DFT results

With LDA on r²SCAN+rVV10 geometries, we obtain for a short-circuited Mo(110)/wurtzite Al$_{0.67}$Sc$_{0.33}$N(0001)/Mo(110) capacitor (8 cation planes thick, ordered alloy with zigzag chains of the rarer cation, at +1% biaxial strain, bcc Mo strained to fit the film, abrupt single-domain model) (remark: the same calculation in HSE06 missed its lab check) a Φ$_n$ (P pointing away from the interface) of 0.68 eV, an electron Schottky barrier height with polarization pointing toward the interface of 0.95 eV, a depth of the valence-band maximum below the electrode Fermi level (P away from the interface) of 1.92 eV and a hole barrier Φ$_h$ at the interface with positive bound polarization charge of 1.65 eV.

With r²SCAN+rVV10, we obtain for a short-circuited Ta(111)/wurtzite Al$_{0.86}$Sc$_{0.14}$N(0001)/Ta(111) capacitor (8-cation-plane alloy film, zigzag-chain minority-cation order, Ta (bcc) strained to match, abrupt contacts, single-domain state) (remark: the same calculation in HSE06 missed its lab check; an electrode reconstructed) a Φ$_n$ (P pointing away from the interface) of 1.64 eV, an electron Schottky barrier height with polarization pointing toward the interface of 1.58 eV, a depth of the valence-band maximum below the electrode Fermi level (P away from the interface) of 2.12 eV and a hole barrier Φ$_h$ at the interface with positive bound polarization charge of 2.18 eV.

With TASK on r²SCAN+rVV10 geometries, we obtain for a zero-bias junction of FE Hf$_{0.5}$Zr$_{0.5}$O$_2$(001) (Pca2_1) with Ti-terminated TiN(111) on both sides (8 cation planes (ordered alloy), rock-salt TiN under strain to fit the film, abrupt single-domain interfaces, polarization taken relative to cubic fluorite, Ta for the metal of the electrode's first plane at the top interface, polarized toward the top interface) (remark: the same calculation in HSE06 missed its lab check) a Φ$_n$ (P pointing away from the interface) of 1.19 eV, an electron Schottky barrier height with polarization pointing toward the interface of 1.62 eV, a depth of the valence-band maximum below the electrode Fermi level (P away from the interface) of 4.15 eV and a hole barrier Φ$_h$ at the interface with positive bound polarization charge of 3.72 eV.

With TASK on r²SCAN+rVV10 geometries, we obtain for a zero-bias junction of FE Hf$_{0.5}$Zr$_{0.5}$O$_2$(001) (Pca2_1) with O-terminated RuO$_2$(100) on both sides (8 cation planes thick, ordered alloy, rutile RuO2 strained to fit the film, abrupt single-domain model, polarization counted from cubic fluorite, with 1/2 N added for each outermost cation at its top interface, polarized toward the top interface) (remark: the same calculation in HSE06 missed its lab check; sensitive to spin) a Φ$_n$ (P pointing away from the interface) of 4.29 eV, an electron Schottky barrier height with polarization pointing toward the interface of 3.90 eV, a depth of the valence-band maximum below the electrode Fermi level (P away from the interface) of 1.11 eV and a hole barrier Φ$_h$ at the interface with positive bound polarization charge of 1.50 eV.

With r²SCAN+rVV10, we obtain for a wurtzite AlN(0001) capacitor with Ru(0001) electrodes under short-circuit boundary conditions (16 cation planes thick, hcp Ru strained to fit the film, abrupt single-domain model) (remark: the same calculation in HSE06 missed its lab check; sensitive to the k-mesh) a Φ$_n$ (P pointing away from the interface) of 3.06 eV, an electron Schottky barrier height with polarization pointing toward the interface of 3.18 eV, a depth of the valence-band maximum below the electrode Fermi level (P away from the interface) of 1.87 eV and a hole barrier Φ$_h$ at the interface with positive bound polarization charge of 1.75 eV.

Calculations on a zero-bias junction of FE HfO$_2$(001) (Pca2_1) with Ti-terminated TiN(111) on both sides (8 cation planes thick, rock-salt TiN strained to fit the film, abrupt single-domain model, polarization counted from cubic fluorite, with 1/2 O added for each outermost cation at its top interface, polarized toward the top interface) with spin-polarized r²SCAN+rVV10 on geometries relaxed without spin (remark: the same calculation in HSE06 missed its lab check) yield a Φ$_n$ (P pointing away from the interface) of 1.05 eV, an electron Schottky barrier height with polarization pointing toward the interface of 0.87 eV, a depth of the valence-band maximum below the electrode Fermi level (P away from the interface) of 3.91 eV and a hole barrier Φ$_h$ at the interface with positive bound polarization charge of 4.09 eV.

With RPBE on r²SCAN+rVV10 geometries, we obtain for a wurtzite Ga$_{0.67}$Sc$_{0.33}$N(0001) capacitor with Re(0001) electrodes under short-circuit boundary conditions (single-domain film 8 cation planes thick, less abundant cation ordered in zigzag chains, hexagonal close-packed rhenium strained to match the film) (remark: the same calculation in HSE06 missed its lab check; an interface reacted) a Φ$_n$ (P pointing away from the interface) of 1.41 eV, an electron Schottky barrier height with polarization pointing toward the interface of 1.54 eV, a depth of the valence-band maximum below the electrode Fermi level (P away from the interface) of 1.73 eV and a hole barrier Φ$_h$ at the interface with positive bound polarization charge of 1.60 eV.

Calculations on a wurtzite-type Al$_{0.86}$B$_{0.14}$N(0001) capacitor with N-terminated TaN(111) electrodes at zero bias (single-domain film of 8 cation layers, zigzag-chain ordering of the minority cation, NaCl-type TaN coherently strained to the film) with r²SCAN+rVV10 (remark: the same calculation in HSE06 missed its lab check; an electrode reconstructed; an interface reacted) yield a Φ$_n$ (P pointing away from the interface) of 3.25 eV, an electron Schottky barrier height with polarization pointing toward the interface of 3.97 eV, a depth of the valence-band maximum below the electrode Fermi level (P away from the interface) of 1.93 eV and a hole barrier Φ$_h$ at the interface with positive bound polarization charge of 1.21 eV.

With PBEsol in Quantum ESPRESSO on r²SCAN+rVV10 geometries, we obtain for a short-circuited SrVO$_3$(001)/Hf$_{0.5}$Zr$_{0.5}$O$_2$(001)/SrVO$_3$(001) capacitor with a polar Pca2_1 film and SrO-terminated electrodes (8 cation planes thick, ordered alloy, cubic perovskite SrVO3 strained to fit the film, abrupt single-domain model, polarization counted from cubic fluorite) (remark: the same calculation in HSE06 missed its lab check; the electrode is strained by up to 6.8%; sensitive to spin) a Φ$_n$ (P pointing away from the interface) of 1.29 eV, an electron Schottky barrier height with polarization pointing toward the interface of 2.02 eV, a depth of the valence-band maximum below the electrode Fermi level (P away from the interface) of 2.76 eV and a hole barrier Φ$_h$ at the interface with positive bound polarization charge of 2.03 eV.

With HSE06 band edges on the r²SCAN+rVV10 line-up, we obtain for the short-circuited Nb/o-Hf$_{0.5}$Zr$_{0.5}$O$_2$/Nb heterostructure (polar Pca2_1 phase, all layers (001)-oriented) (single-domain ordered-alloy slab with 8 cation planes, bcc niobium strained to fit it, atomically abrupt interfaces, polarization measured from the cubic fluorite structure) (remark: this method missed its lab check) a Φ$_n$ (P pointing away from the interface) of 1.81 eV, an electron Schottky barrier height with polarization pointing toward the interface of 1.49 eV, a depth of the valence-band maximum below the electrode Fermi level (P away from the interface) of 3.95 eV and a hole barrier Φ$_h$ at the interface with positive bound polarization charge of 4.28 eV.

Calculations on the short-circuited Rh/o-Hf$_{0.5}$Zr$_{0.5}$O$_2$/Rh heterostructure (polar Pca2_1 phase, all layers (111)-oriented) (6 cation planes thick, ordered alloy, fcc Rh strained to fit the film, abrupt single-domain model, polarization counted from cubic fluorite, with 1/2 O added and 1/2 H added for each outermost cation at its top interface, polarized toward the top interface) with PBEsol on r²SCAN+rVV10 geometries (remark: the same calculation in HSE06 missed its lab check) yield a Φ$_n$ (P pointing away from the interface) of 1.86 eV, an electron Schottky barrier height with polarization pointing toward the interface of 2.24 eV, a depth of the valence-band maximum below the electrode Fermi level (P away from the interface) of 2.16 eV and a hole barrier Φ$_h$ at the interface with positive bound polarization charge of 1.78 eV.

With PBEsol with a finer k-mesh on r²SCAN+rVV10 geometries, we obtain for (0001)-oriented wurtzite-type Ga$_{0.67}$Sc$_{0.33}$N between Ti-terminated TiB$_2$(0001) electrodes at zero bias (film 8 cation planes thick, ordered alloy with zigzag chains of the rarer cation, AlB$_2$-type TiB$_2$ electrodes strained to fit it, single polarization domain) (remark: the same calculation in HSE06 missed its lab check; the electrode is strained by up to 5.3%; an interface reacted; rough, as the potential in the film isn't linear) a Φ$_n$ (P pointing away from the interface) of 0.66 eV, an electron Schottky barrier height with polarization pointing toward the interface of 1.04 eV, a depth of the valence-band maximum below the electrode Fermi level (P away from the interface) of 2.33 eV and a hole barrier Φ$_h$ at the interface with positive bound polarization charge of 1.96 eV.

Calculations on a short-circuited V(110)/wurtzite GaN(0001)/V(110) capacitor (N = 8 cation layers, bcc V electrodes in-plane strained to the film, one domain) with spin-polarized r²SCAN+rVV10 on geometries relaxed without spin (remark: the same calculation in HSE06 missed its lab check; an interface reacted; a band edge is near the Fermi level in r2SCAN+rVV10, so carriers may spill into the film; in GaN, electron barriers came out too high and hole barriers too low) yield a Φ$_n$ (P pointing away from the interface) of 0.01 eV, an electron Schottky barrier height with polarization pointing toward the interface of 1.20 eV, a depth of the valence-band maximum below the electrode Fermi level (P away from the interface) of 2.27 eV and a hole barrier Φ$_h$ at the interface with positive bound polarization charge of 1.09 eV.

Calculations on a short-circuited Pt(111)/wurtzite Al$_{0.67}$Sc$_{0.33}$N(0001)/Pt(111) capacitor (8-cation-plane film, zigzag-chain ordered alloy, fcc Pt electrodes strained in-plane to match the film, sharp interfaces, single domain, Ru monolayer in place of the interfacial Pt plane of the top electrode, P directed toward the top interface) with PBEsol on r²SCAN+rVV10 geometries (remark: the same calculation in HSE06 missed its lab check) yield a Φ$_n$ (P pointing away from the interface) of 1.51 eV, an electron Schottky barrier height with polarization pointing toward the interface of 1.52 eV, a depth of the valence-band maximum below the electrode Fermi level (P away from the interface) of 1.29 eV and a hole barrier Φ$_h$ at the interface with positive bound polarization charge of 1.28 eV.

Calculations on a shorted FeCAP made of (111)-oriented Pca21 Hf$_{0.5}$Zr$_{0.5}$O$_2$ and Ru(0001) electrodes (6 cation planes thick, ordered alloy, hcp Ru strained to fit the film, single domain, polarization counted from cubic fluorite, with Ga in place of all the outermost cations and 1/2 O removed for each outermost cation at its top interface, polarized toward the top interface) with LDA on r²SCAN+rVV10 geometries (remark: the same calculation in HSE06 missed its lab check; an interface reacted) yield a Φ$_n$ (P pointing away from the interface) of 1.54 eV, an electron Schottky barrier height with polarization pointing toward the interface of 2.33 eV, a depth of the valence-band maximum below the electrode Fermi level (P away from the interface) of 2.42 eV and a hole barrier Φ$_h$ at the interface with positive bound polarization charge of 1.64 eV.

Calculations on a wurtzite Al$_{0.75}$Y$_{0.25}$N(0001) capacitor with Hf(0001) electrodes under short-circuit boundary conditions (single-domain film 8 cation planes thick, less abundant cation ordered in zigzag chains, hexagonal close-packed hafnium strained to match the film) with LDA on r²SCAN+rVV10 geometries (remark: the same calculation in HSE06 missed its lab check; the electrode is strained by up to 5.0%; an interface reacted; a band edge may be pinned at the Fermi level) yield a Φ$_n$ (P pointing away from the interface) of 0.21 eV, an electron Schottky barrier height with polarization pointing toward the interface of 0.76 eV, a depth of the valence-band maximum below the electrode Fermi level (P away from the interface) of 2.58 eV and a hole barrier Φ$_h$ at the interface with positive bound polarization charge of 2.03 eV.